Computed values

Crystal, Symmetry, Case, Method, Remark, Result
tantalum, Im-3m, iridium interstitial migration, DFT-r2SCAN, not checked against measurements, solution energy at the highest saddle (against bulk Ir) 2.60 eV
HfB2, P6/mmm, Co migration by the interstitial mechanism, DFT-r2SCAN, not checked against measurements; may not be converged with the cell's size, solution energy at the highest saddle (against bulk Co) 8.52 eV